DFT results

ilmenite CdSnO$_{3}$ in R$\bar{3}$, (0001) surface plane, 20.0 Å film | PBE+D3 | VBM depth below vacuum: 6.50 eV
TiTaGe$_{2}$Si$_{2}$ in C2 | WC | electronic density of states near the Fermi level (within about 0.2 eV): 0.301 states/eV per atom
wurtzite AlN in P6$_{3}$mc, (10$\bar{1}$0) surface plane, 8.1 Å film | HSE06 | E$_{vac}$ − E$_{CBM}$: 2.74 eV [lab value: AlN (P63mc): electron affinity = 1.9 eV]
ordered Sc$_{0.6}$In$_{0.2}$Al$_{0.2}$N in I4mm, (110) surface plane, 4.5 Å film | PBEsol | VBM depth below vacuum: 3.82 eV
Sn$_{3}$SeS$_{5}$, 2D form | PBEsol (remark: doubtful) | E$_{vac}$ − E$_{CBM}$: 5.14 eV
TiMoN in P31m, neutral Mo$_\text{i}$ defect, 27-atom cell, from the pure elements | PBE | formation energy: 7.29 eV
ordered Al$_{0.25}$Ga$_{0.75}$N in P$\bar{4}$3m | SevenNet-l3i5+D3(BJ) (machine-learned potential) | highest phonon frequency at q = 0 for the cell used in the calculation: 716.9 cm^-1 | mixing energy relative to GaN and AlN in the F$\bar{4}$3m structure: -4.843 meV/atom
Cs$_{3}$AlF$_{6}$ in Fm$\bar{3}$m, H$_\text{F}$ defect, 1 in 24 | PBE | cell parameter a: 9.420 Å | average distance from the dopant site to its nearest neighbor: 1.740 Å | atomic volume change ΔΩ/Ω$_{0}$: -0.066 %